Calculations on tellurium at the oxygen position in baddeleyite (zirconia) (charge -1, spin 1/2, on the O site with 3 Zr at a mean 2.09 Å, about C1 symmetry, nucleus: Zr with 7 O at 2.04 to 2.30 Å, 3.07 Å from the atom with the most spin) with DD-PBE0 on HSE06 geometries (remark: hardly checked against measurements for such a metal; much of the isotropic part may be the PAW potential's error; the isotropic part is numerically unsure by about 3 MHz; the orbital term is left out, and may be large; the isotropic part lacks core polarization) yield an a_iso(⁹¹Zr) of 34.2 MHz.